Calculated properties

At the DFT-PBE level, the (11-20) surface plane of Sn2PbSeTe2 (space group P3m1) (slab thickness = 4.4 Å) (remark: doubtful: it includes the strain energy of another functional's geometry) shows a surface energy per unit area of 0.21 J m⁻².
In the lab, InAs (F-43m) shows a surface energy of 0.43 J/m² (single crystal, (110) face, indentation). According to PET-MAD-S 1.6 (machine-learned potential), the (10-10) surface plane of wurtzite indium monoarsenide (space group P63mc) (slab thickness = 11.2 Å) has a surface energy per unit area of 0.50 J m⁻².
According to DFT-PBE, the (1 1 0) surface plane of L21 Ni2MnIn (slab thickness = 8.6 Å) has a surface energy per unit area of 1.30 J m⁻².
According to PET-OMAD-S (machine-learned potential), the (1 0 0) surface plane of GeSc2Se2Te2 (space group Imm2) (slab thickness = 5.7 Å) has a surface energy per unit area of 0.19 J m⁻².
At the PET-MAD-S 1.6 (machine-learned potential) level, the (010) surface of HfTiSi4 (space group Amm2) (3.6 Å film) shows a surface energy per unit area of 2.00 J m⁻².
At the DFT-PBE level, the (1 1 0) surface plane of RuZnB4 (space group Pmm2) (slab thickness = 7.3 Å) shows a surface energy per unit area of 0.86 J m⁻².
According to PET-OMat-S (machine-learned potential), the (0 1 0) surface plane of Ti5CN4 (space group Immm) (slab thickness = 6.4 Å) has a surface energy per unit area of 1.17 J m⁻².
According to DFT-PBEsol, the (0001) surface plane of caesium (space group P63/mmc) (slab thickness = 4.4 Å) (remark: doubtful: it includes the strain energy of another functional's geometry) has a surface energy per unit area of 0.07 J m⁻².
Experimentally, the (001) surface of MgO (Fm-3m) has a surface energy of 1.2 J/m² (rock-salt, (001) face). At the DFT-PBE level, the (0 0 1) surface plane of magnesium monoxide (slab thickness = 4.2 Å) shows a surface energy per unit area of 0.88 J m⁻².
At the PW91 level, the (110) surface of SnSe2 (space group I-42d) (10.2 Å film) (remark: doubtful: it includes the strain energy of another functional's geometry) shows a surface energy per unit area of 0.46 J m⁻².
At the PET-MAD-S 1.6 (machine-learned potential) level, the (110) surface of NbP (space group I41md) (8.2 Å film) shows a surface energy per unit area of 2.22 J m⁻².
At the PET-OMAD-S (machine-learned potential) level, the (0 0 1) surface plane of wolframite-type magnesium wolframate (space group P2/c) (slab thickness = 5.0 Å) shows a surface energy per unit area of 0.92 J m⁻².
At the MACE-MPA-0 (machine-learned potential) level, the (1 0 0) surface plane of RhNiAs (space group P4/nmm) (slab thickness = 5.3 Å) shows a surface energy per unit area of 1.38 J m⁻².
At the DFT-PBEsol level, the (11-20) surface plane of Ga2AsSb (space group R3m) (slab thickness = 8.3 Å) shows a surface energy per unit area of 0.55 J m⁻².
According to PET-MAD-S 1.6 (machine-learned potential), the (0001) surface plane of corundum-type diindium trioxide (slab thickness = 14.6 Å) has a surface energy per unit area of 1.40 J m⁻².
According to MACE-MPA-0 (machine-learned potential), the (1 0 0) surface plane of Ga2AlAs3 (space group Imm2) (slab thickness = 4.1 Å) has a surface energy per unit area of 0.57 J m⁻².